Simulation summary

trigonal WCuAl(0001) slab (No. 151), thickness t = 6.4 Å by PET-MAD-S 1.6 (machine-learned potential) → surface formation energy 1.8 J/m2
Zr2Sb (I4/mmm), (100) surface, 6.1 Å film by HSE (remark: doubtful: it includes the strain energy of another functional's geometry) → surface formation energy 1.6 J/m2
tetragonal CaPd4In2(101) slab (No. 140), thickness t = 11.6 Å by r²SCAN → surface formation energy 1.2 J/m2
orthorhombic In5PAs2Sb2(100) slab (No. 44), thickness t = 4.4 Å by GGA-PBEsol → surface formation energy 0.4 J/m2
orthorhombic CaNi2P4(100) slab (No. 70), thickness t = 5.1 Å by r²SCAN+rVV10 (remark: doubtful: it includes the strain energy of another functional's geometry) → surface formation energy 1.0 J/m2
rhombohedral Ag5Al3(11-20) slab (No. 160), thickness t = 4.4 Å by r²SCAN (remark: doubtful: the cells may differ in a second way, such as a distortion that only some of them made, so their differences needn't come from the stated change) → surface formation energy 1.1 J/m2
rhombohedral RbTlI2(10-10) slab (No. 166), thickness t = 7.2 Å by SevenNet-l3i5 (machine-learned potential) → surface formation energy 0.1 J/m2
rhombohedral Pb4SnSe4Te(11-20) slab (No. 166), thickness t = 4.3 Å by PET-MAD-S 1.6 (machine-learned potential) → surface formation energy 0.2 J/m2
L12 Pu3Ga(111) slab, thickness t = 5.1 Å by HSE (remark: not the ground state; doubtful: it includes the strain energy of another functional's geometry) → surface formation energy 0.7 J/m2
orthorhombic Mo6Ag(010) slab (No. 69), thickness t = 6.6 Å by r²SCAN+D3(BJ)-ATM → surface formation energy 2.9 J/m2
tetragonal TaNi(001) slab (No. 129), thickness t = 5.8 Å by MACE-MPA-0 (machine-learned potential) → surface formation energy 2.7 J/m2
Rb4SSe (R-3m), (11-20) surface, 8.3 Å film by GGA-PBEsol → surface formation energy 0.2 J/m2
monoclinic InGaPSb(010) slab (No. 8), thickness t = 4.2 Å by r²SCAN → surface formation energy 0.4 J/m2
wurtzite MgS (P63mc), (11-20) surface, 18.1 Å film by r²SCAN+D4 (remark: doubtful: it includes the strain energy of another functional's geometry) → surface formation energy 0.7 J/m2
tetragonal NaMg2AlSe4(100) slab (No. 121), thickness t = 15.7 Å by PET-MAD-S 1.6 (machine-learned potential) → surface formation energy 0.7 J/m2
Sn5Se5S (C2/m), (100) surface, 6.1 Å film by PET-MAD-S 1.6 (machine-learned potential) → surface formation energy 0.6 J/m2